Calculated properties

Tl2Ni3Se4 in Fmmm was studied in BEEF-vdW, where its softest optical mode frequency at q = 0 (negative if unstable) equals 25.21 1/cm.
Within MACE-MPA-0 (machine-learned potential), MgMn2HfO6 in R3 is found to have a softest optical mode frequency at q = 0 (negative if unstable) of 134.5 1/cm.
ScBiRu2O6 in C2/m was studied in MACE-MPA-0 (machine-learned potential), where its softest optical mode frequency at q = 0 (negative if unstable) equals -286.4 1/cm.
GaNaO₂ in P6₃/mmc, #194 was studied in PBEsol, where its softest optical mode frequency at q = 0 (negative if unstable) equals -147.5 1/cm.
Within PBEsol, AgC₅N₆H₃ in P2₁/c, #14 (uniaxial strain ε = +2.4% along [001]) is found to have a softest optical mode frequency at q = 0 (negative if unstable) of 21.82 1/cm, a ⟨ε∞⟩ of 3.882 and a n_avg (long-wavelength limit, mean over directions) of 1.970.
C₂H₄As₄ in Cc, #9 was studied in rVV10, where its softest optical mode frequency at q = 0 (negative if unstable) equals 22.75 1/cm.
SnCoCu₂ in F4̄3m, #216 was studied in SevenNet-0 (machine-learned potential), where its softest optical mode frequency at q = 0 (negative if unstable) equals 110.5 1/cm.
Within PET-OMat-S+D3(BJ) (machine-learned potential), CH6BF4N3 in R3m (at 3 GPa) is found to have a softest optical mode frequency at q = 0 (negative if unstable) of 37.43 1/cm.
SiH₃BrClF in Pnma, #62 was studied in rVV10, where its softest optical mode frequency at q = 0 (negative if unstable) equals 13.24 1/cm.
Within PBEsol, GaCu₃Ca₂ in R3̄m, #166 is found to have a softest optical mode frequency at q = 0 (negative if unstable) of 108.3 1/cm.
Hf₅Se₃S in Cm, #8 was studied in MACE-MPA-0 (machine-learned potential), where its softest optical mode frequency at q = 0 (negative if unstable) equals 70.95 1/cm.
Within PBEsol, Mo₅W₂ in I4/mmm, #139 is found to have a softest optical mode frequency at q = 0 (negative if unstable) of 81.72 1/cm.
Within PET-OMAD-S (machine-learned potential), Ga₄Na₄As₃P in P1, #1 is found to have a softest optical mode frequency at q = 0 (negative if unstable) of 49.83 1/cm.
Within MACE-MPA-0 (machine-learned potential), SnPtCd in F4̄3m, #216 is found to have a softest optical mode frequency at q = 0 (negative if unstable) of 119.8 1/cm.
Within MACE-MPA-0 (machine-learned potential), Mg3CoO4 in Cmmm is found to have a softest optical mode frequency at q = 0 (negative if unstable) of 150.8 1/cm.
A two-dimensional (2D) nanosheet of TaSSe (uniaxial strain of +1% parallel to the shortest primitive vector) was studied in PBEsol, where its softest optical mode frequency at q = 0 (negative if unstable) equals 160.2 1/cm.
Within PBEsol, ordered Mg₀.₅Zn₀.₅S in P4̄m2, #115 (biaxially strained by +0.75% in the (001) plane) is found to have a softest optical mode frequency at q = 0 (negative if unstable) of 92.25 1/cm, a ⟨ε∞⟩ of 5.023, a n_avg (long-wavelength limit, mean over directions) of 2.241 and a birefringence (ne − no) of -0.042.
Within MACE-MPA-0 (machine-learned potential), AlHf₂ in Cmcm, #63 is found to have a softest optical mode frequency at q = 0 (negative if unstable) of 43.50 1/cm.
Within PET-MAD-S 1.6 (machine-learned potential), Ga₁₀N₈AsP in C222, #21 is found to have a softest optical mode frequency at q = 0 (negative if unstable) of 82.13 1/cm.
C₈H₆I₄ in P1̄, #2 (at a pressure of 3 GPa) was studied in rVV10, where its softest optical mode frequency at q = 0 (negative if unstable) equals 34.23 1/cm.
MoCuSr₃O₆ in C2/c, #15 was studied in PET-OMat-S (machine-learned potential), where its softest optical mode frequency at q = 0 (negative if unstable) equals 67.15 1/cm.
Within PET-OMat-S (machine-learned potential), Zr2Ti2Zn in Cmmm is found to have a softest optical mode frequency at q = 0 (negative if unstable) of 77.49 1/cm.
Within rev-vdW-DF2, CO2 in P42/mnm is found to have a softest optical mode frequency at q = 0 (negative if unstable) of 97.22 1/cm.
Within MACE-MPA-0 (machine-learned potential), Hg2Zn3SSe4 in R3m is found to have a softest optical mode frequency at q = 0 (negative if unstable) of 20.78 1/cm.
Within HSE06, RuW₄Nb₂Ta in R3̄m, #166 is found to have a softest optical mode frequency at q = 0 (negative if unstable) of 125.6 1/cm.
Within PET-MAD-S 1.6+D3(BJ) (machine-learned potential), C₂N₂Se₄ in P2₁/c, #14 is found to have a softest optical mode frequency at q = 0 (negative if unstable) of 24.24 1/cm.
Within PET-OMAD-S (machine-learned potential), Hf2Ta3Al6 in Cmmm is found to have a softest optical mode frequency at q = 0 (negative if unstable) of 51.98 1/cm.
Zn₃BeS₄ in P4̄3m, #215 was studied in PBEsol, where its softest optical mode frequency at q = 0 (negative if unstable) equals 97.02 1/cm, its ⟨ε∞⟩ equals 5.888, its n_avg (long-wavelength limit, mean over directions) equals 2.426 and its birefringence (ne − no) equals 0.000.
Within MACE-MPA-0 (machine-learned potential), Ni₃CuNb₈ in C2/m, #12 is found to have a softest optical mode frequency at q = 0 (negative if unstable) of 72.68 1/cm.
Within PET-OMat-S (machine-learned potential), CaSc2Te4 in I422 is found to have a softest optical mode frequency at q = 0 (negative if unstable) of 19.52 1/cm.
Within PET-OMat-S (machine-learned potential), CaNaSbCl₆ in P312, #149 is found to have a softest optical mode frequency at q = 0 (negative if unstable) of 50.43 1/cm.
Within PBEsol, TiCr₂NiO₆ in R3, #146 is found to have a softest optical mode frequency at q = 0 (negative if unstable) of 203.3 1/cm.